Computed values

When a two-Si-backed N dangling-bond trap near Si₃N₄ on polar-face Al₀.₂₅Ga₀.₇₅N (4.8 Å into the amorphous Si3N4 from interface 2, the N face, (000-1), of Al0.25Ga0.75N against Si3N4, total charge 0, reaction: N-H → bare N + H on a nearby anion) is calculated with HSE06 + transition-state theory with a kT/h prefactor (remark: one path at one site in one model; not checked against measurements), the log10(k_reverse [s⁻¹]) at 125 °C, incl. ZPE is 9.9 and the log10(k_reverse [s⁻¹]) at 400 °C, incl. ZPE is 11.4.